Simulation summary

1. AgBiF4 (#109), Pb_Bi, on 1 of 4 sublattice sites: AM05 net spin magnetisation per cell 0.999 μB, largest on-site spin moment 0.316 μB
2. In5GaP3As3 (#8), V_As^{0} (site 2 of 3), 36-atom simulation cell: r²SCAN (remark: doubtful) net spin magnetisation per cell 0.250 μB, largest on-site spin moment 0.027 μB
3. In7AlAs5Sb3 (#6), Sn_As (site 1 of 5), on 1 of 10 sublattice sites: r2SCAN+rVV10 (remark: doubtful) net spin magnetisation per cell 0.259 μB, largest on-site spin moment 0.054 μB
4. FrMnF3 (Pm-3m), Cu substituting for Mn, 1 in 6: GGA-PBEsol net spin magnetisation per cell 4 μB, largest on-site spin moment 4.341 μB
5. NbOCl2Br (#5), V_Nb^{0}, 30-atom simulation cell: DFT-LDA net spin magnetisation per cell 1 μB, largest on-site spin moment 0.383 μB
6. YAgZrS4 (#74), Bi_S (next to 1 Ag, 2 Y and 1 Zr), on 1 of 16 sublattice sites: r²SCAN (remark: doubtful) net spin magnetisation per cell 0.333 μB, largest on-site spin moment 0.113 μB
7. Ca6Sn2NF (#225), Ca_i^{0}, 30-atom simulation cell: r²SCAN (remark: doubtful: the moment doesn't fit the electron count, so bands are partly filled on this k-mesh) net spin magnetisation per cell 1.556 μB, largest on-site spin moment 0.160 μB
8. KLaTi2O6 (#12), N_O (4-fold site), on 1 of 18 sublattice sites: TM net spin magnetisation per cell 1.001 μB, largest on-site spin moment 0.521 μB
9. potassium chromium disulfide (KCrS2) (#160), K_i^{0}, 28-atom simulation cell: GGA-PBEsol net spin magnetisation per cell 20 μB, largest on-site spin moment 2.717 μB
10. Ti3InN (#221), Rh_In, on 1 of 8 sublattice sites: DFT-LDA (remark: doubtful) net spin magnetisation per cell 0.050 μB, largest on-site spin moment 0.002 μB
11. MgAl2O4 spinel (Fd-3m), Hg substituting for Al, 1 in 16: GGA-PBEsol net spin magnetisation per cell 1 μB, largest on-site spin moment 0.215 μB
12. BeZnI4 (I222), In substituting for Zn, 1 in 8: r²SCAN net spin magnetisation per cell 1 μB, largest on-site spin moment 0.301 μB
13. scheelite scandium orthovanadate, Ti_V, on 1 of 8 sublattice sites: DFT-LDA (remark: doubtful: the moment doesn't fit the electron count, so bands are partly filled on this k-mesh) net spin magnetisation per cell 0.518 μB, largest on-site spin moment 0.054 μB
14. Al2TeSe (#156), Cd_Al (site 2 of 4), on 1 of 16 sublattice sites: mTASK (remark: doubtful: the moment doesn't fit the electron count, so bands are partly filled on this k-mesh) net spin magnetisation per cell 0.786 μB, largest on-site spin moment 0.049 μB
15. Fr5AuBr4 (#69), S_Br (site 2 of 2), on 1 of 12 sublattice sites: r2SCAN+D4 net spin magnetisation per cell 1 μB, largest on-site spin moment 0.897 μB
16. alpha-dimagnesium tricarbide, Re_Mg, on 1 of 16 sublattice sites: TM (remark: doubtful: the moment doesn't fit the electron count, so bands are partly filled on this k-mesh) net spin magnetisation per cell 0.554 μB, largest on-site spin moment 0.279 μB
17. Na3WO4Cl (#129), P_O, on 1 of 16 sublattice sites: optB86b-vdW net spin magnetisation per cell 1 μB, largest on-site spin moment 0.329 μB
18. CdIn2GeO6 (#146), V_In^{0} (site 1 of 2), 40-atom simulation cell: SOGGA net spin magnetisation per cell 2.999 μB, largest on-site spin moment 0.454 μB
19. MgVO3 (#63), Se_O (2-fold site), on 1 of 18 sublattice sites: r²SCAN net spin magnetisation per cell 6 μB, largest on-site spin moment 0.974 μB
20. 9M-barium iridium trioxide, Sn_Ir (site 2 of 4), on 1 of 6 sublattice sites: HSEsol net spin magnetisation per cell 3 μB, largest on-site spin moment 0.521 μB
21. CsCrSe2 (#166), P_Se, on 1 of 14 sublattice sites: r2SCAN+rVV10 net spin magnetisation per cell 20 μB, largest on-site spin moment 3.154 μB
22. rubidium cyanamide (Rb2CN2) (#12), Rb_i^{0}, 35-atom simulation cell: optB88-vdW net spin magnetisation per cell 1 μB, largest on-site spin moment 0.261 μB
23. Tl3TeO3F3 (R3), Zn substituting for Tl (next to 3 F and 3 O), 1 in 9: DFT-LDA (remark: doubtful: the moment doesn't fit the electron count, so bands are partly filled on this k-mesh) net spin magnetisation per cell 0.880 μB, largest on-site spin moment 0.174 μB
24. CdZn3O4 (#166), Al_Zn (site 2 of 2), with 16.7% aluminum: MS0 (remark: doubtful) net spin magnetisation per cell 0.120 μB, largest on-site spin moment 0.037 μB